HSE06 predicts that ordered Cd0.75Hg0.25Te in Pmm2 has an enthalpy of formation of -0.52 eV/atom. PET-OMat-S (machine-learned potential) predicts that K2PbCl6 in P-3m1 has a lowest zone-centre optic mode frequency (negative when imaginary) of -50.32 1/cm.